Calculated properties

With rVV10, we obtain for half-Heusler LiCdP (F-43m) a formation energy per atom of -0.5 eV per atom.
With vdW-DF3-opt2, we obtain for CsO12Se2Ta3 (P-3m1, trigonal) a formation energy per atom of -2.3 eV per atom.
Calculations on diaspore (AlO(OH)) (Pnma) with PBE0 yield a formation energy per atom of -2.4 eV per atom. As measured, AlO(OH) (Pnma) has a formation enthalpy of -1000 kJ/mol (α, orthorhombic, 298.15 K).
With GGA-PBEsol, we obtain for CsNO3 (P31, trigonal) a formation energy per atom of -1.1 eV per atom. In experiments on CsNO3 (P31), the formation enthalpy is -506 kJ/mol (298 K).